Computed values

Within RPBE, SiH3Cl on clean NiAl(110) (molecularly adsorbed at 1.08 per nm²) (remark: partly dissociated, with a bond stretched by over 18%; at best metastable, as a reacted form is lower in r2SCAN+rVV10) is found to have a shortest Si(adsorbate)-Ni(surface) bond length of 2.32 angstrom. Within rev-vdW-DF2, cyclo-CH(SiI)CHCHCHCH/NiSi(111) (Ni/Si termination) is found to have a shortest adsorbate-to-substrate Si–Ni bond distance of 2.26 angstrom, a shortest bond from adsorbate Si to surface Si of 2.40 angstrom, a shortest adsorbate-to-substrate C–Ni bond distance of 2.09 angstrom, a shortest adsorbate-to-substrate C–Si bond distance of 1.92 angstrom, an I-Si bond length of the adsorbed species of 2.49 angstrom and a Si-C bond length of the adsorbed species of 1.94 angstrom.